DFT results

rev-vdW-DF2 gives a bilayer of HfSSe (S-Hf-Se from the bottom) on HfS2 sliding from AbC AcB to AbC BaC stacking (sites lettered from the bottom, anions in capitals, strained to a common lattice) (remark: not checked against measurements) a lattice constant of 3.645 Å, a change in the electrostatic potential step (vacuum above minus below) of -73.7 mV and a switchable 2D polarization (half the magnitude of the change in the vertical dipole per area) of 0.326 pC/m. r2SCAN+rVV10 gives GaInSe3 monolayer, α-In2Se3 structure, selenium-gallium-selenium-indium-selenium from the bottom (polar start, lower cation fourfold and upper cation sixfold coordinated, relaxed) a lattice constant of 3.919 Å. LDA gives a parallel bilayer of Sb2Te3 sliding from AbCaB CaBcA to AbCaB AbCaB stacking (sites lettered from the bottom, anions in capitals) (remark: not checked against measurements) a lattice constant (fixed at the lone layer's) of 4.208 Å, a sliding barrier (out of AbCaB CaBcA stacking) of 87.92 meV per unit cell, a sliding barrier per area (out of AbCaB CaBcA stacking) of 5.733 meV/Å², a sliding barrier (out of AbCaB AbCaB stacking) of 12.34 meV per unit cell and a peak interlayer shear stress (out of AbCaB CaBcA stacking) of 1037 MPa. rev-vdW-DF2 predicts that a bilayer of GaSe-type GaInTe2 (Te-Ga-In-Te from the bottom) sliding from AbbA BccB to AbbA CaaC stacking (sites labeled bottom to top, uppercase for anions and lowercase for cations) (remark: not checked against measurements) has a lattice constant (fixed at the lone layer's) of 4.205 Å, a change in the electrostatic potential step (vacuum above minus below) of 92.8 mV and a switchable 2D polarization (half the magnitude of the change in the vertical dipole per area) of 0.411 pC/m. rev-vdW-DF2 predicts that a bilayer of MoSiGeN4 (N-Si-N-Mo-N-Ge-N from the bottom) on MoSiGeN4 (N-Ge-N-Mo-N-Si-N from the bottom) sliding from AbBcBbA BaAcAaB to AbBcBbA CbBaBbC stacking (sites lettered from the bottom, anions in capitals) (remark: not checked against measurements) has a lattice constant (fixed at the lone layer's) of 2.955 Å and a peak interlayer shear stress (out of AbBcBbA BaAcAaB stacking) of 1292 MPa. LDA gives an α-In2Se3-type monolayer of Al2SSe2 (S-Al-Se-Al-Se from the bottom) (relaxed from a polar start, fourfold metal below and sixfold above) (remark: not checked against measurements; another form is lower than the polar one) a lattice constant of 3.644 Å, a thickness between its outer atomic planes of 6.08 Å, a height of the middle anion above the metals' mean of 0.364 Å, an out-of-plane 2D polarization (positive upward) of -16.31 pC/m and an electrostatic potential step (vacuum above minus below) of -1.842 V. rev-vdW-DF2 gives a bilayer of MoSiGeN4 (N-Si-N-Mo-N-Ge-N from the bottom) on WSi2N4 sliding from AbBcBbA BcCaCcB to AbBcBbA CaAbAaC stacking (stacking sequence read from the bottom up, capital letters denote anions, lattice-matched by strain) (remark: not checked against measurements) a lattice constant of 2.931 Å, a change in the electrostatic potential step (vacuum above minus below) of -301.3 mV, a switchable 2D polarization (half the magnitude of the change in the vertical dipole per area) of 1.334 pC/m and a peak interlayer shear stress (out of AbBcBbA BcCaCcB stacking) of 490 MPa. LDA gives two WSSe layers sliding from AbA BcB to AbA CaC stacking, the top one Se-W-S and the bottom one S-W-Se from below (biaxially strained by -2%, stacking written from the bottom layer up, anion sites capitalized) (remark: not checked against measurements) a lattice constant (fixed at the lone layer's with this strain) of 3.127 Å, a change in the electrostatic potential step (vacuum above minus below) of 76.8 mV, a switchable 2D polarization (half the magnitude of the change in the vertical dipole per area) of 0.340 pC/m, a sliding barrier of 14.42 meV per unit cell, a sliding barrier per area of 1.703 meV/Å² and a peak interlayer shear stress of 483 MPa. rev-vdW-DF2 gives a bilayer of GaSe-type Ga2SSe (Se-Ga-Ga-S from the bottom) on GaSe-type Ga2SSe (S-Ga-Ga-Se from the bottom) sliding from AbbA BaaB to AbbA CbbC stacking (sites labeled bottom to top, uppercase for anions and lowercase for cations) (remark: not checked against measurements) a lattice constant (fixed at the lone layer's) of 3.693 Å. r²SCAN gives CuInP2Se6 (monolayer, CuInP2S6-type) (biaxial strain ε = +2%, optimized from a polar starting geometry, P↑) (remark: not checked against measurements) a lattice constant of 6.576 Å, a thickness between its outer atomic planes of 3.49 Å, an out-of-plane 2D polarization (positive upward) of 3.4 pC/m, an electrostatic potential step (vacuum above minus below) of 0.384 V and a mean in-plane 2D stress (positive if tensile) of 1.45 N/m. LDA predicts that a 6-layer stack of WSe2 in AbA BcB CaC BcB AbA BcB stacking (sites lettered from the bottom, anions in capitals) (remark: not checked against measurements) has a lattice constant (fixed at the lone layer's) of 3.252 Å, an electrostatic potential step (vacuum above minus below) of -68.3 mV and an out-of-plane 2D polarization (positive upward) of -0.605 pC/m. r²SCAN predicts that In2SeTe2 monolayer, α-In2Se3 structure, selenium-indium-tellurium-indium-tellurium from the bottom (polar start, lower cation fourfold and upper cation sixfold coordinated, relaxed) (remark: not checked against measurements) has a lattice constant of 4.241 Å. LDA gives a MoSi2N4 homobilayer, layers parallel, sliding from AbBcBbA BcCaCcB into AbBcBbA CaAbAaC stacking (biaxially strained by +4%, stacking written from the bottom layer up, anion sites capitalized) (remark: not checked against measurements) a lattice constant (fixed at the lone layer's with this strain) of 2.994 Å, a change in the electrostatic potential step (vacuum above minus below) of -452.3 mV, a switchable 2D polarization (half the magnitude of the change in the vertical dipole per area) of 2.002 pC/m, a sliding barrier of 15.01 meV per unit cell, a sliding barrier per area of 1.934 meV/Å² and a peak interlayer shear stress of 565 MPa. rev-vdW-DF2 gives a ZrS2-supported PtSSe layer (S-Pt-Se bottom to top) under the AbC AcB → AbC BaC sliding transition (stacking sequence read from the bottom up, capital letters denote anions, lattice-matched by strain) (remark: not checked against measurements) a lattice constant of 3.643 Å, a change in the electrostatic potential step (vacuum above minus below) of -143.8 mV and a switchable 2D polarization (half the magnitude of the change in the vertical dipole per area) of 0.637 pC/m. r2SCAN+rVV10 gives 4-layer GaS in the AbbA-BaaB-AccA-CaaC stacking order (sites labeled bottom to top, uppercase for anions and lowercase for cations) a lattice constant (fixed at the lone layer's) of 3.576 Å. r2SCAN+rVV10 gives a bilayer of α-In2Se3-type Ga2Te3 (fourfold side down) on α-In2Se3-type Ga2Te3 (fourfold side up) sliding from AcBbA BcCaB to AcBbA CaAbC stacking (sites labeled bottom to top, uppercase for anions and lowercase for cations) (remark: not checked against measurements; a layer's own planes slip at some shifts, so it may keep its form only by symmetry) a lattice constant (fixed at the lone layer's) of 4.093 Å, a change in the electrostatic potential step (vacuum above minus below) of 75.2 mV, a switchable 2D polarization (half the magnitude of the change in the vertical dipole per area) of 0.333 pC/m and an interlayer binding energy of 15.58 meV/Å². rev-vdW-DF2 predicts that 6-layer MoS2 in AbA BcB AbA CaC BcB CaC stacking (sites labeled bottom to top, uppercase for anions and lowercase for cations) (remark: not checked against measurements) has a lattice constant (fixed at the lone layer's) of 3.163 Å, an electrostatic potential step (vacuum above minus below) of 63.5 mV and an out-of-plane 2D polarization (positive upward) of 0.562 pC/m. rev-vdW-DF2 gives a bilayer of BiTeBr (Te-Bi-Br from the bottom) sliding from AbC AbC to AbC BcA stacking (sites labeled bottom to top, uppercase for anions and lowercase for cations) (remark: not checked against measurements) a lattice constant (fixed at the lone layer's) of 4.279 Å, a change in the electrostatic potential step (vacuum above minus below) of 17.3 mV and a switchable 2D polarization (half the magnitude of the change in the vertical dipole per area) of 0.077 pC/m. r2SCAN+rVV10 predicts that a parallel bilayer of CdI2-type ZnCl2 on HfS2 sliding from AbC AbC to AbC BcA stacking (sites lettered from the bottom, anions in capitals, strained to a common lattice) (remark: not checked against measurements) has a lattice constant of 3.589 Å, a biaxial strain of the HfS2 layer of -1.05 %, a biaxial strain of the CdI2-type ZnCl2 layer of 1.77 %, a change in the electrostatic potential step (vacuum above minus below) of -29.5 mV, a switchable 2D polarization (half the magnitude of the change in the vertical dipole per area) of 0.131 pC/m and an interlayer binding energy (in AbC AbC stacking) of 14.45 meV/Å². PBEsol predicts that CuSbP2Se6 (monolayer, CuInP2S6-type) (dipole-up state, relaxation started from a polar geometry) (remark: not checked against measurements; another form is lower than the polar one) has a lattice constant of 6.449 Å, a thickness between its outer atomic planes of 3.49 Å, an out-of-plane 2D polarization (positive upward) of 3.13 pC/m and an electrostatic potential step (vacuum above minus below) of 0.354 V. optB86b-vdW predicts that a bilayer of GaSe-type Ga2SSe (Se-Ga-Ga-S from the bottom) on SnS2 sliding from AbC AccA to AbC BaaB stacking (stacking sequence read from the bottom up, capital letters denote anions, lattice-matched by strain) (remark: not checked against measurements) has a lattice constant of 3.677 Å, a change in the electrostatic potential step (vacuum above minus below) of -83.4 mV and a switchable 2D polarization (half the magnitude of the change in the vertical dipole per area) of 0.369 pC/m. optB86b-vdW gives a bilayer of GaSe-type In2SeTe (Se-In-In-Te from the bottom) sliding from AbbA BccB to AbbA CaaC stacking (sites lettered from the bottom, anions in capitals) (remark: not checked against measurements) a lattice constant (fixed at the lone layer's) of 4.169 Å, a change in the electrostatic potential step (vacuum above minus below) of 35.3 mV and a switchable 2D polarization (half the magnitude of the change in the vertical dipole per area) of 0.156 pC/m. LDA gives a SnSe2-supported ZrSSe layer (Se-Zr-S bottom to top) under the AbC AcB → AbC BaC sliding transition (stacking sequence read from the bottom up, capital letters denote anions, lattice-matched by strain) (remark: not checked against measurements) a lattice constant of 3.713 Å, a change in the electrostatic potential step (vacuum above minus below) of -189.7 mV, a switchable 2D polarization (half the magnitude of the change in the vertical dipole per area) of 0.840 pC/m, a sliding barrier (out of AbC BaC stacking) of 24.97 meV per unit cell, a sliding barrier per area (out of AbC BaC stacking) of 2.092 meV/Å² and a sliding barrier (out of AbC AcB stacking) of 6.47 meV per unit cell.